{"formula": "tetragonal Ni4BeSi", "sg": "P4mm, No. 99", "case": "(112) surface plane", "xc": "DFT (r2SCAN)", "γ_surf [J/m^2]": 2.21}
{"formula": "γ-selenium dioxide", "case": "(012) surface plane", "xc": "r2SCAN+rVV10", "remark": "may be polar", "γ_surf [J/m^2]": 0.70}
{"formula": "orthorhombic LaWB4", "sg": "Pbam, No. 55", "case": "(120) surface plane", "xc": "DFT (r2SCAN)", "γ_surf [J/m^2]": 2.10}
{"formula": "orthorhombic CdZnS2", "sg": "Pna2_1, No. 33", "case": "(110) surface plane", "xc": "r2SCAN+rVV10", "γ_surf [J/m^2]": 0.59}
{"formula": "monoclinic InSe (indium monoselenide)", "sg": "Cc, No. 9", "case": "(11-2) surface plane", "xc": "DFT (r2SCAN)", "remark": "perhaps lowered by a distortion", "γ_surf [J/m^2]": 0.24}
{"formula": "Tl2Ru2O7", "sg": "Fd-3m", "case": "(110) surface", "xc": "DFT (r2SCAN)", "γ_surf [J/m^2]": 0.98}
{"formula": "Li2Cu5S5", "sg": "C2", "case": "(11-2) surface", "xc": "DFT-PBEsol", "γ_surf [J/m^2]": 0.44}
{"formula": "Ag3Au3Ge4Si6P12", "sg": "R3m", "case": "(01-12) surface", "xc": "DFT (r2SCAN)", "remark": "perhaps lowered by a distortion", "γ_surf [J/m^2]": 0.98}
{"formula": "orthorhombic Cs2Au2Cd", "sg": "Immm, No. 71", "case": "(100) surface plane", "xc": "r2SCAN+rVV10", "γ_surf [J/m^2]": 0.32}
{"formula": "orthorhombic FePt2SbO8", "sg": "Imm2, No. 44", "case": "(100) surface plane", "xc": "r2SCAN+U", "γ_surf [J/m^2]": 1.08}
{"formula": "ZnNi(BO3)2", "sg": "R-3", "case": "(10-17) surface, no spin", "xc": "r2SCAN+U", "γ_surf [J/m^2]": 1.24}
{"formula": "Sc4Sb4SeS11", "sg": "P1", "case": "(110) surface", "xc": "DFT (r2SCAN)", "γ_surf [J/m^2]": 0.44}
{"formula": "cubic PdF2 (palladium(II) fluoride)", "sg": "Pa-3, No. 205", "case": "(110) surface plane", "xc": "DFT (r2SCAN)", "remark": "may be polar", "γ_surf [J/m^2]": 0.84}
{"formula": "YB2C4", "sg": "Cmmm", "case": "(011) surface", "xc": "DFT (r2SCAN)", "γ_surf [J/m^2]": 1.68}
{"formula": "Co2AlSi2", "sg": "P3m1", "case": "(20-21) surface, no spin", "xc": "DFT (r2SCAN)", "γ_surf [J/m^2]": 2.08}
{"formula": "orthorhombic BeGaBO4", "sg": "I2_12_12_1, No. 24", "case": "(011) surface plane", "xc": "DFT (r2SCAN)", "γ_surf [J/m^2]": 0.67}
{"formula": "Re4Os4Ge13", "sg": "C2/c", "case": "(11-2) surface", "xc": "DFT (r2SCAN)", "γ_surf [J/m^2]": 1.70}
{"formula": "cubic Rb2GeBr6", "sg": "Fm-3m, No. 225", "case": "(311) surface plane", "xc": "r2SCAN+rVV10", "γ_surf [J/m^2]": 0.24}
{"formula": "LuBi3O6", "sg": "P2/c", "case": "(21-1) surface", "xc": "DFT (r2SCAN)", "γ_surf [J/m^2]": 0.51}
{"formula": "Zn3TiVN5", "sg": "P21", "case": "(101) surface", "xc": "DFT (r2SCAN)", "γ_surf [J/m^2]": 1.38}
{"formula": "TiP2O7", "sg": "Fdd2", "case": "(100) surface", "xc": "r2SCAN+rVV10", "γ_surf [J/m^2]": 0.84}
{"formula": "monoclinic IrTe3", "sg": "P2_1/c, No. 14", "case": "(100) surface plane", "xc": "r2SCAN+rVV10", "γ_surf [J/m^2]": 0.18}
{"formula": "hexagonal Hf4InGaC2", "sg": "P-6m2, No. 187", "case": "(20-21) surface plane", "xc": "DFT (r2SCAN)", "γ_surf [J/m^2]": 2.03}
{"formula": "trigonal Cs8Rb3O4", "sg": "P-3m1, No. 164", "case": "(01-13) surface plane", "xc": "r2SCAN+rVV10", "γ_surf [J/m^2]": 0.13}
{"formula": "CoCr(BO3)2", "sg": "P2/c", "case": "(11-2) surface", "xc": "r2SCAN+U", "γ_surf [J/m^2]": 1.13}
{"formula": "trigonal Er2Hg3Ga", "sg": "P3m1, No. 156", "case": "(0001) surface plane", "xc": "DFT (r2SCAN)", "γ_surf [J/m^2]": 1.09}
{"formula": "rhombohedral MgGe2P2Cl2", "sg": "R-3m, No. 166", "case": "(0001) surface plane", "xc": "r2SCAN+rVV10", "γ_surf [J/m^2]": 0.11}
{"formula": "LuGa2Al", "sg": "Cmcm", "case": "(001) surface", "xc": "DFT (r2SCAN)", "γ_surf [J/m^2]": 1.23}
{"formula": "V2Mo3H", "sg": "I-4m2", "case": "(103) surface", "xc": "DFT-PBEsol", "γ_surf [J/m^2]": 3.04}
{"formula": "rhombohedral CuBS2", "sg": "R3c, No. 161", "case": "(01-12) surface plane", "xc": "DFT (r2SCAN)", "remark": "perhaps lowered by a distortion", "γ_surf [J/m^2]": 0.08}
{"formula": "CsAu2Cd2", "sg": "I4/mmm", "case": "(114) surface", "xc": "r2SCAN+rVV10", "γ_surf [J/m^2]": 0.54}
{"formula": "DyRhZn2", "sg": "Fm-3m", "case": "(331) surface", "xc": "DFT-PBEsol", "remark": "perhaps lowered by a distortion", "γ_surf [J/m^2]": 1.04}